| compound | symmetry | case | theory | remark | result | expt. |
|---|---|---|---|---|---|---|
| trigonal CaMn₂Sb₂ | P-3m1 | neutral calcium-on-antimony antisite defect, under -2.4% of biaxial strain in the (0001) plane (on the ordered crystal's own axes), 30-atom cell | DFT-LDA | doubtful | density of states within about 0.4 eV of the Fermi level 0.621 states/eV per atom; spin polarisation near the Fermi level 4.28 % | - |
| hexagonal Ga₂SeS | P6₃mc | 2D slab, 1 layer | DFT-LDA | doubtful | electron affinity 3.74 eV | - |
| NaLiNb2O6 | R3 | Hf substituting for Nb (site 1 of 2), 1 in 8 | GGA-PBE | - | theoretical widest gap near the Fermi level 3.202 eV; theoretical gap between filled and empty levels 0.000 eV | - |
| orthorhombic Si₃C₂Ge (100) surface | Imm2 | 4.8 Å film | PET-OMAD-S (machine-learned potential) | - | surface energy 1.78 J/m² | - |
| anatase TiO2 | I41/amd | N substituting for O, under +2.4% of biaxial strain in the (001) plane, 25% N | DFT-LDA | - | net spin moment of the cell 1 μB; largest spin moment on one atom 0.264 μB | - |
| rhombohedral TiPS₃ | R-3 | 2D slab, 1 layer | r²SCAN | doubtful | density of states at the Fermi level 0.250 states/eV per atom; spin polarisation near the Fermi level -87.42 %; largest spin moment on one atom 0.761 μB | - |
| Na2Be2O3 | P21/c | (001) surface, 9.8 Å film | r²SCAN | - | mean distance to the nearest neighbour 1.774 Å; distance between the film's outermost nuclei 8.993 Å; shortest distance between two atoms 1.521 Å | - |
| Bi3Te2Se | P3m1 | - | PBE+D3 | - | elastic constant C13 23.74 GPa; elastic constant C33 40.57 GPa; elastic constant C44 27.93 GPa; Poisson's ratio (Hill average) 0.243 | - |
| monoclinic LiNiO₂ | C2/m | - | GGA-PBEsol | - | lattice constant a 5.092 Å; lattice constant b 2.787 Å; lattice constant c 5.016 Å; density 4.901 g/cm³; mean distance to the nearest neighbour 1.943 Å; β of the conventional cell 111.7 ° | LiNiO2 (R-3m): density = 4.78 g/cm³ |
| tetragonal HgZnTe₂ | P-4m2 | neutral zinc vacancy defect, 32-atom cell | GGA-PBE | - | mean outward shift of the defect site's first shell of neighbours -0.148 Å; largest shift of a host atom 0.161 Å | - |
| triclinic Hf₃TiN₄ | P-1 | molybdenum substituting for hafnium (site 2 of 2), under +1.5% of biaxial strain in the (010) plane ({110} on the underlying cubic axes), 1 in 12 | revPBE | - | density of states within about 0.4 eV of the Fermi level 0.381 states/eV per atom | - |
| TaVN2 | Imm2 | (100) surface, 5.7 Å film | GGA-PBEsol | - | mean distance to the nearest neighbour 2.014 Å; distance between the film's outermost nuclei 4.193 Å; shortest distance between two atoms 1.956 Å | - |